Calculated properties

r2SCAN+rVV10 predicts that the NiAl/Zn0.67Mg0.33O/NiAl stack in short circuit ((0001)-oriented wurtzite film, Al-terminated (001) electrodes) (8 cation planes thick, ordered alloy with zigzag chains of the rarer cation, CsCl-type NiAl strained to fit the film, single domain, at the interface that the polarization points toward) (remark: not checked against measurements; an interface reacted; the film reconstructed here) has an areal density of contacts from the film's O to the electrode's Al of 7.3 per nm², a shortest length of contacts from the film's O to the electrode's Al of 1.76 Å, a mean length of contacts from the film's O to the electrode's Al of 1.80 Å, an areal density of contacts from the film's Zn to the electrode's Al of 7.3 per nm², a shortest length of contacts from the film's Zn to the electrode's Al of 2.61 Å and a mean length of contacts from the film's Zn to the electrode's Al of 2.70 Å.